* Cu1 Nb7 (space group I4/mmm): PET-OMat-S (machine-learned potential) lowest ω_opt(Γ) (< 0 if imaginary) 102.8 cm^-1
* Ba2 Cd1 O6 Se1 (space group Fm-3m), lattice parameters set to Ba2MgSeO6 values: r2SCAN meta-GGA reflectance (589 nm) 14.37 %, index of refraction n for 589 nm light 2.207, k (589 nm) 0.159, index of refraction n for 193 nm light 2.559, k (193 nm) 0.393
* L12 NbRu3, under uniaxial strain of +1.2% in the [110] direction: DFT (PBEsol) (remark: doubtful) strain energy per atom 1.832 meV atom⁻¹
* Re1 S6 Ta2 (space group Cm): HSE06+D3(BJ) theoretical band gap 0.00 eV
* delta-TiH2 (space group Fm-3m), -1% uniaxial strain along [110]: LAK density of electronic states g(E) within roughly 0.2 eV on either side of the Fermi level 0.392 states/eV per atom, avg. Fermi velocity v_F 2.363 10⁵ m/s, strain energy per atom -3.320 meV atom⁻¹, uniaxial tensile stress (negative in compression) 1.517 GPa
* Al2 S2 Se3 (space group Cm), under uniaxial strain of -1% in the [010] direction: HSE06 hybrid DFT a 10.47 Å, unit cell dimension b 6.162 Å, c 7.375 Å, theoretical density 3.471 g/cc, average nearest-neighbor distance ⟨d_NN⟩ 2.325 Å, minimum distance from Se to its nearest neighbors 2.440 Å
* C4H10N2O4 (space group P2_12_12_1): HSE06+D3(BJ) (remark: without LO-TO splitting) ω_max(Γ) 3641 cm^-1
* Mo1 O8 Ru1 W1 (space group Cm), (100) biaxial strain, ε = +1.5%: MACE-MPA-0 (machine-learned potential) atomic volume 14.2 A^3/atom